First-principles data

Q: What does PBE+D3(BJ) give for trigonal tellurium (remark: doubtful)?
A: The mean nearest-neighbour distance is 2.936 angstrom, the minimum distance from Te to its nearest neighbors is 2.936 angstrom and the maximum distance from Te to its first-shell neighbors is 2.936 angstrom.